First-principles data

- cubic SnTe(100) with a tetragonal Ba₃In₂O₆(001) overlayer: r2SCAN+rVV10 with HSE06 band edges valence-band edge of Ba₃In₂O₆ above that of SnTe -2.60 eV, conduction-band edge of Ba₃In₂O₆ above that of SnTe -0.735 eV
- F-43m ScPtSb(100) on P21/c TaON(11-1): r2SCAN+rVV10 with HSE06 band edges valence-band edge of ScPtSb above that of TaON 3.02 eV, conduction-band edge of ScPtSb above that of TaON 0.716 eV
- rhombohedral InGaZnO₄(112̄0) with a rhombohedral Cs₂O(101̄4) overlayer: r2SCAN+rVV10 with HSE06 band edges valence-band edge of Cs₂O above that of InGaZnO₄ 1.05 eV, conduction-band edge of Cs₂O above that of InGaZnO₄ 0.333 eV
- P42/nmc HfO2(100) on Fd-3m ZnRh2O4(110): r2SCAN+rVV10 with HSE06 band edges valence-band edge of HfO₂ above that of ZnRh₂O₄ -2.62 eV, conduction-band edge of HfO₂ above that of ZnRh₂O₄ 0.753 eV
- Pm-3m LaAlO3(110) on I-42d CuGaS2(110): r2SCAN+rVV10 with HSE06 band edges valence-band edge of LaAlO₃ above that of CuGaS₂ -2.71 eV, conduction-band edge of LaAlO₃ above that of CuGaS₂ -0.0268 eV
- rhombohedral CaUO₄(112̄0) with a monoclinic HfSe₃(001) overlayer: r2SCAN+rVV10 with HSE06 band edges valence-band edge of HfSe₃ above that of CaUO₄ 0.571 eV, conduction-band edge of HfSe₃ above that of CaUO₄ -2.19 eV
- cubic RbF(100) with a cubic RbI(100) overlayer: r2SCAN+rVV10 with HSE06 band edges valence-band edge of RbI above that of RbF 2.03 eV, conduction-band edge of RbI above that of RbF -1.11 eV
- half-Heusler LiZnP(110) with a tetragonal BaSrTi₂O₆(100) [perovskite (110)] overlayer: r2SCAN+rVV10 with HSE06 band edges valence-band edge of BaSrTi₂O₆ above that of LiZnP -3.31 eV, conduction-band edge of BaSrTi₂O₆ above that of LiZnP -1.85 eV